Calculated properties

Calculations on TaZrCrMo3 (space group R3m) (on the lattice of HfZrCrMo3) with r2SCAN+rVV10 yield a calculated band gap of 0.00 eV.
Calculations on VH (vanadium monohydride) (space group Cccm, no. 66) with DFT (r2SCAN) yield a calculated band gap of 0.00 eV.
With HISS, we obtain for chalcopyrite zinc silicon nitride (+2% biaxial strain in the (110) plane) a calculated band gap of 5.30 eV.
Calculations on Na2PbCdCl6 (space group R3, no. 146) (+1.5% uniaxial strain along [1-100]) with HSE12 yield a calculated band gap of 4.91 eV.
With DD-RSH-CAM, we obtain for LiCa2NSe (space group P4/mmm, no. 123) a calculated band gap of 2.28 eV.
With vdW-DF3-opt1, we obtain for In2NP (space group P3m1, no. 156) (-1.5% biaxial strain in the (0001) plane) a calculated band gap of 0.00 eV.
Calculations on zinc blende SiGe (space group F-43m, no. 216) (-0.5% uniaxial strain along [110]) with hybrid DFT (HSE06) yield a calculated band gap of 1.08 eV. As measured, Si0.5Ge0.5 (alloy, amorphous) has an optical gap of 1.43 eV (film, hydrogenated a-Si,Ge:H, about 50 at.% Ge, magnetron sputtered, Tauc plot).
Calculations on Zr3SSeTe4 (space group P3m1) with HISS yield a calculated band gap of 0.00 eV.
Calculations on Y2Si3Al3 (space group Pmmm, no. 47) with DFT (LDA) yield a calculated band gap of 0.00 eV.
With hybrid DFT (HSE06), we obtain for KCdI2Br (space group P4/mmm, no. 123) a calculated band gap of 0.91 eV.
With DFT (LDA), we obtain for Mg3Te2S (space group Cc, no. 9) (-0.75% biaxial strain in the (001) plane) a calculated band gap of 2.30 eV.
Calculations on Bi2GeO5 (space group Cmc21, no. 36) with DFT (r2SCAN) yield a calculated band gap of 3.01 eV. Experimentally, Bi2GeO5 (orthorhombic, Cmc21) has an optical gap of 3.35 eV (powder, nanostructure, from absorption edge near 370 nm, nanosheet microflowers, UV-vis diffuse reflectance).